Calculated properties

r2SCAN on HSE06 geometries predicts that a Mg(Ga)-v(As) pair in ZB AsGa (charge +1, spin 1/2, about C3v symmetry, nucleus: As with 4 Ga at 2.43 to 2.49 Å, 2.43 Å from the atom with the most spin, mean of 3 alike) (remark: this charge is never the stable one; not fully relaxed) has a ⁷⁵As NQCC of 35.9 MHz and an atomic spin population (Voronoi partitioning) of 0.017 electrons.